Simulation summary

With RPBE//rev-vdW-DF2, we obtain for the reaction SiH2N(C(CH3)(NCH3))(CH3)* → Me-amd* + SiH2* on Si-terminated IrSi(011) (axes b < a < c) (Me-amd: N,N'-dimethylacetamidinate) an activation barrier from the adsorbed reactant of 0.88 eV.

Calculations on the reaction Ru(PhEt)(chd)* → Ru(chd)* + PhEt* on Ru(0001) precovered with 5.0 H per nm² (1.59 nm² cell, PhEt: ethylbenzene, chd: 1,3-cyclohexadiene) with harmonic transition-state theory on rev-vdW-DF2 (remark: this method missed its lab check on clean surfaces' barriers; the search may have missed a lower arrangement of the layer; the path may rise further; only an estimate, as no saddle converged; may be too fast, as any rise to the separated fragments isn't counted) yield a log10 of the forward rate constant in s⁻¹ (200 °C) of 3.2, a log10 of the forward rate constant in s⁻¹ (300 °C) of 4.8 and a log10 of the forward rate constant in s⁻¹ (400 °C) of 5.9.

With RPBE//PBE0-D3(BJ), we obtain for the gas-phase reaction Ru2Cl4(CO)6 → 2 RuCl2(CO)3 (remark: not checked against measurements) a dissociation enthalpy at 298 K of 104.9 kJ/mol.

Calculations on polar orthorhombic (Pca21) ZrO2 with Gd on 12.5% of the cation sites and Ta on 12.5% of the cation sites (σ = 0, Zr24Gd4Ta4O64 SQS (one configuration), homogeneous P reversal through P4_2/nmc) with r2SCAN+rVV10 (remark: 4f levels left out) yield a volume per cation site (at the transition state) of 34.59 Å³ and a calculated band gap (at the transition state) of 4.2 eV.

Calculations on the reaction O-H* + HfCp2Me2 → O-Hf(C5H5)Me2* + CpH (HfCp2Me2 = bis(cyclopentadienyl)dimethylhafnium) on methylated a-SiO2 (SiOCH model) with 2.8 Si-CH3 and 1.4 OH per nm² (1.45 nm² supercell, gas pressure 10 Pa) with transition-state theory on HSE06-D3(BJ)//r2SCAN+rVV10 (remark: r2SCAN+rVV10 missed its lab check on sticking probabilities; one patch of a glass that a learned potential made; the slab may have a lower form; with estimated vibrations) yield a log10 of the net rate per site in s⁻¹, ignoring competing reactions (150 °C) of -7.5, a log10 of the net rate per site in s⁻¹, ignoring competing reactions (250 °C) of -6.6, a log10 of the net rate per site in s⁻¹, ignoring competing reactions (350 °C) of -6.0 and a log10 of the net rate per site in s⁻¹, ignoring competing reactions (450 °C) of -5.6.

With PBE0-D3(BJ)//ωB97X-D3(BJ), we obtain for the gas-phase ion-pair formation e⁻ + ZrCl2(OEt) → ZrCl(OEt)⁺ + Cl⁻ + e⁻ (remark: not checked against measurements) a thermochemical threshold energy at 0 K of 8.16 eV.

Calculations on BuPO3H2 adsorbed on bare Cu2O(111) (associative (non-dissociative) adsorption at 0.81 nm⁻²) with rev-vdW-DF2//r2SCAN+rVV10 (remark: not checked against measurements) yield an adsorption energy (negative if bound) of -2.19 eV.

Calculations on the TaF5 adsorption complex on OH-covered amorphous Al2O3, with 7.2 OH groups/nm² (associative (non-dissociative) adsorption at 0.90 nm⁻²) with r2SCAN+rVV10 (remark: one small patch, and a learned potential made the glass; the surface is metastable, as it has a lower form; a bond of the surface opens) yield a shortest bond from adsorbate Ta to surface O of 2.21 Å, a shortest bond from adsorbate F to surface Al of 1.79 Å, a shortest hydrogen bond (O-H···F, from the surface's H to the acceptor) of 1.96 Å and a largest change in Ta-F bond length on adsorption of 0.277 Å.